First-principles data

* MnFe₂Rh in F4̄3m, no. 216: r2SCAN meta-GGA largest local moment 3.66 Bohr magnetons, magnetisation μ_0M 2.28 T, absolute DOS spin polarization at E_F 66 %, min(E_non-FM) − E_FM 32 meV per magnetic atom
* CoTe in F4̄3m, no. 216: r²SCAN+rVV10 largest local moment 2.17 Bohr magnetons, magnetisation μ_0M 0.00 T, min(E_non-FM) − E_FM -194.5 meV per magnetic atom